{"compound": "CsNaLiTaS4", "space_group": "I-4", "system": "external pressure of 1 GPa", "method": "SCAN0", "theoretical minimum direct energy gap [eV]": 4.582}
{"compound": "sodium iridium telluride (NaIrTe2)", "space_group": "P63/mmc", "system": "biaxial ε_∥ = +1.5%, (0001) plane", "method": "PBE0", "theoretical minimum direct energy gap [eV]": 1.780, "strain-induced change in total energy [meV per atom]": 5.036, "⟨σ_∥⟩ (tension positive) [GPa]": 2.053}
{"compound": "actinium potassium selenide (AcKSe2)", "space_group": "R-3m", "system": "ε_biax = -3% in the (0001) plane, all other strains zero", "method": "RS-DDH", "theoretical minimum direct energy gap [eV]": 3.875}
{"compound": "sodium calcium chloride (Na2CaCl4)", "space_group": "Cmmm", "method": "r2SCAN meta-GGA", "theoretical minimum direct energy gap [eV]": 6.147}